{"formula": "the Σ13 (510)[001] symmetric tilt grain boundary in bcc Ta", "xc": "r2SCAN", "closest Ta-Ta approach [angstrom]": 2.64}